{"compound": "ScBi3Sb2Te9", "space_group": "P3m1, No. 156", "method": "r²SCAN+D3(BJ)", "volume [Å³ per atom]": 33}